| Formula | System | Theory | Remark | Quadrupole coupling eQVzz/h of ⁶⁹Ga [MHz] | Net spin on the atom (in its Voronoi cell) [electrons] |
|---|---|---|---|---|---|
| wurtzite gallium nitride | beryllium at an interstitial site neighboring a phosphorus-for-nitrogen substitution, charge +1, spin 1/2, about Cs symmetry, nucleus: Ga with 4 N at 1.93 to 1.94 Å, 4.57 Å from the atom with the most spin | r2SCAN on HSE06 geometries | this charge is never the stable one | -4.41 | 0.008 |